Calculated properties

HSE06 run on NH-decorated O vacancy near the interface of monoclinic HfO₂(001) on an amorphous SiO₂ layer, located in the monoclinic-phase HfO₂, 0.7 Å off interface #1 (remark: one site in one model; shallow levels aren't counted; the passivant doesn't stay bonded at the defect; the defect moves or rebonds away from this site; includes a wider rearrangement of the stack; a more oxidized form may be more stable) finished: stable charge with the Fermi level at the VBM of monoclinic HfO2 = 6 e, stable charge with the Fermi level at the CBM of monoclinic HfO2 = -2 e